DFT results

ordered Hf₀.₅Zr₀.₅O₂ [Pc], Rh substitutional on Hf, net spin 0 μB at charge -1 and 1 μB at charge -2 / HISS (remark: the host also self-traps holes; such values missed their lab check) / vertical emission energy if radiative (hole capture at charge -2): 2.53 eV / vertical photoionization energy (hole release from charge -1): 5.71 eV
monoclinic ZrO2 [P21/c], Ir on Zr's site, net spin 4 μB at charge +3 and 3 μB at charge +2 / HSE (remark: the spin is unsure; such energies were too low in their lab check) / vertical emission energy if radiative (electron capture at charge +3): 3.81 eV